Computed values

Hf2Zr2CN2 in I-4m2, tetragonal (1/1 superlattice) was studied in r2SCAN meta-GGA, where its mass per unit volume equals 9.927 g/cm3, its mean nearest-neighbour distance equals 2.251 angstrom, its length of lattice vector a equals 4.600 angstrom, its lattice constant c equals 9.163 angstrom, its mean bond length at the Hf site for 4-fold coordination equals 2.295 angstrom and its mean bond length at the Zr site for 4-fold coordination equals 2.276 angstrom.
Within GGA-PBEsol, PdPtSe4 in Pca21 (2 + 2 superlattice) is found to have a mean bond length at the Pt site for 6-fold coordination of 2.538 angstrom.